Within r2SCAN ΔSCF on r2SCAN+rVV10 geometries, a surface Hf atom (bonded to 5 O and N, and to O of the adsorbate; 1.2 Å below the adsorbate-free surface's top heavy atom) beside intact adsorbed H2O on aminated monoclinic HfO<sub>2</sub>(001) with 3.8 × 10¹⁴ cm⁻² bridging NH<sub>2</sub> and 3.8 × 10¹⁴ cm⁻² bridging OH (at a coverage of 0.95/nm²) (remark: its lab check passed, but had no case like this; the surface is metastable, as it has a lower form; its calibration, in a metal, may not carry over; at best metastable, as a reacted form is lower; less sure for a transition metal in a compound) is found to have an E<sub>B</sub>(Hf 4f7/2) (adsorbate-free surface E<sub>vac</sub> = 0, calibrated to one experimental line) of 20.68 eV.